Computed values

formula & symmetry & case & method & calculated band gap [eV] \\
\hline
NiAs-type scandium monotelluride & - & sheared by +2.25% between the [1$\bar{1}$00] and [11$\bar{2}$0] axes & LDA & 0.00 \\
Cu$_{4}$Fe$_{3}$ & #146 & under biaxial strain of +4.5% in the (10$\bar{1}$0) plane, other dimensions fixed & HSE06 & 0.00 \\